Simulation summary

HSE gives an adatom of Cl on free-standing monolayer 2H-WS2 (remark: not checked against measurements) a neutral defect formation energy referenced to Cl$_2$ gas of 0.80 eV. rev-vdW-DF2 gives Bi adsorbed on free-standing single-layer 2H-MoS$_2$ (remark: not checked against measurements) an E$_f$(q = 0), referenced to bulk Bi of 2.37 eV. HSE predicts that Se-substitutional B in freestanding ML 2H-MoSe$_2$ (remark: not checked against measurements) has a formation energy when neutral (from α-B and solid Se) of 3.48 eV. rev-vdW-DF2 predicts that Se-substitutional Nb in freestanding ML 2H-WSe$_2$ (remark: a lower bound, as the guest's own compounds aren't counted; not checked against measurements) has a formation energy of the neutral defect under W-rich conditions, with μ_Nb referenced to bcc Nb of 3.55 eV and a formation energy of the neutral defect under Se-rich conditions, with μ_Nb referenced to bcc Nb of 4.29 eV. r²SCAN+rVV10 gives C on B's site beside a vacancy of N in free-standing monolayer h-BN (remark: a lower bound, as the guest's own compounds aren't counted; not checked against measurements) a neutral-defect formation energy (boron-rich, C from graphite) of 7.70 eV and a neutral-defect formation energy (nitrogen-rich, C from graphite) of 7.70 eV.